Calculated properties

transition-state theory on HSE06-D3(BJ)//r2SCAN+rVV10 predicts that the reaction O-[C3H9Si]* + GaCl3 → O-GaCl2* + [C3H9Si]Cl at a full inhibitor layer of (dimethylamino)trimethylsilane (bound by SiMe3(NMe2) + H* → SiC3H9* + C2H7N; 2.8 per nm²), less one molecule per cell, on a-SiO2 slab with 4.1 surface OH per nm² (1.45 nm² periodic slab, gas held at 10 Pa) (remark: not checked against measurements; one patch of a glass that a learned potential made; the slab has a lower form; with estimated vibrations) has a log10 of the net turnover frequency in s⁻¹ at 150 °C, neglecting competing reactions of -7.6, a log10 of the net turnover frequency in s⁻¹ at 250 °C, neglecting competing reactions of -6.1 and a log10 of the net turnover frequency in s⁻¹ at 350 °C, neglecting competing reactions of -5.2.
transition-state theory on r2SCAN+rVV10 predicts that the reaction [C6H6N]* + Co(CO)3(NO) → [C6H6N]Co(CO)2(NO)* + CO at a full inhibitor layer of aniline (bound by aniline → C6H6N* + ½ H2; 4.5 per nm²) on TiN (100), bare (1.78 nm² periodic slab, gas held at 10 Pa) (remark: not checked against measurements; a higher saddle may lie on the way; no saddle was found; the products lie above the transition state; with estimated vibrations) has a log10 of the net turnover frequency in s⁻¹ at 150 °C, neglecting competing reactions of -26.8, a log10 of the net turnover frequency in s⁻¹ at 250 °C, neglecting competing reactions of -22.0 and a log10 of the net turnover frequency in s⁻¹ at 350 °C, neglecting competing reactions of -18.8.
transition-state theory on r2SCAN+rVV10 predicts that the reaction O-[C4H12NSi]* + HfI4 → O-HfI3* + [C4H12NSi]I at a full inhibitor layer of bis(dimethylamino)dimethylsilane (bound by SiMe2(NMe2)2 + H* → SiC4H12N* + C2H7N; 1.7 per nm²), less one molecule per cell, on a-HfO2 slab with 6.7 surface OH per nm² (1.19 nm² periodic slab, gas held at 10 Pa) (remark: not checked against measurements; one patch of a glass that a learned potential made; with estimated vibrations) has a log10 of the net turnover frequency in s⁻¹ at 150 °C, neglecting competing reactions of -5.1, a log10 of the net turnover frequency in s⁻¹ at 250 °C, neglecting competing reactions of -3.7 and a log10 of the net turnover frequency in s⁻¹ at 350 °C, neglecting competing reactions of -3.4.
transition-state theory on r2SCAN+rVV10 gives the reaction AlEt3 → AlEt2* + Et* (AlEt3 = triethylaluminium) at a full inhibitor layer of butanethiol (bound by BuSH → C4H9S* + ½ H2; 6.1 per nm²) on clean W(110) (1.48 nm² periodic slab, gas held at 10 Pa) (remark: not checked against measurements; from a constrained structure, not a true saddle; the final products' energy is unknown; with estimated vibrations) a log10 of the net turnover frequency in s⁻¹ at 150 °C, neglecting competing reactions of -52.1, a log10 of the net turnover frequency in s⁻¹ at 250 °C, neglecting competing reactions of -42.8 and a log10 of the net turnover frequency in s⁻¹ at 350 °C, neglecting competing reactions of -36.4.
transition-state theory on rev-vdW-DF2//r2SCAN+rVV10 predicts that the reaction SiC2H5Cl2* → SiCH3Cl* + CH2* + Cl* at a full inhibitor layer of dichlorodimethylsilane (bound by SiMe2Cl2 → SiC2H5Cl2* + ½ H2; 2.5 per nm²) on clean Ru(0001) (slab cell with a surface area of 1.57 nm²) (remark: r2SCAN+rVV10 missed its lab check on layers' densities and losses; faster ways of decomposing weren't searched; for a layer that isn't crowded; no saddle was found; other bonds change too; some of the layer's molecules broke further as it was packed; the product can fall back, so it assumes a further step that takes 1 s; the products may lie far above their lowest places; with estimated vibrations) has a log10 of the net turnover frequency in s⁻¹ at 150 °C, neglecting competing reactions of 12.9, a log10 of the net turnover frequency in s⁻¹ at 250 °C, neglecting competing reactions of 12.1, a log10 of the net turnover frequency in s⁻¹ at 350 °C, neglecting competing reactions of 10.2 and a log10 of the net turnover frequency in s⁻¹ at 450 °C, neglecting competing reactions of 8.8.
transition-state theory on rev-vdW-DF2//r2SCAN+rVV10 predicts that the reaction HfCp(NMe2)3 → Hf(C5H5)(NMe2)2* + NMe2* (HfCp(NMe2)3 = (cyclopentadienyl)tris(dimethylamido)hafnium) at a full inhibitor layer of (dimethylamino)dimethyl(octyl)silane (bound by SiMe2(nOct)(NMe2) → SiC12H28N* + ½ H2; 1.3 per nm²) on bare Cu(111) (1.48 nm² cell, gas at 10 Pa) (remark: not checked against measurements; an unconfirmed saddle; the product can fall back, so it assumes a further step that takes 1 s; with estimated vibrations) has a log10 of the net turnover frequency in s⁻¹ at 150 °C, neglecting competing reactions of -38.3, a log10 of the net turnover frequency in s⁻¹ at 250 °C, neglecting competing reactions of -34.3 and a log10 of the net turnover frequency in s⁻¹ at 350 °C, neglecting competing reactions of -31.5.